DFT results

| crystal | case | method | remark | quadrupole coupling C_Q of ⁷¹Ga [MHz] | field-gradient asymmetry η |
|---|---|---|---|---|---|
| amorphous InGaZnO4 (cooled at 270 K/ps) | Ga atom (neighbours O at 1.91, 1.93, 2.05, 2.10 and 2.12 Å; H at 1.76 Å; nearest metal Ga at 2.99 Å; 1.76 Å from the defect) at an O vacancy holding one H (charge -1; as H on metal; the missing O was bonded to 2 In and 1 Ga; nearest metals Zn at 1.5 Å, In at 1.9 Å, Zn at 2.1 Å, Zn at 2.6 Å and Ga at 3.0 Å) | HSE06 on r2SCAN geometries | such values missed their lab check; a learned potential made the glass; metals trap two of the electrons, and in HSE06 such forms are almost never as stable as charge +1; includes a lasting rearrangement of the glass | 17.5 | 0.50 |
| Ga$_2$O$_3$ in the amorphous state | Ga atom (bonded to 5 O; 3.99 Å from the defect) at interstitial H (charge -1; as H on metal; nearest metals Ga at 1.6 Å, Ga at 2.5 Å, Ga at 2.6 Å, Ga at 2.8 Å and Ga at 3.7 Å) | DFT-r2SCAN | such values missed their lab check; a learned potential made the glass; usually not the lowest form at this charge; includes a lasting rearrangement of the glass | -11.5 | 0.80 |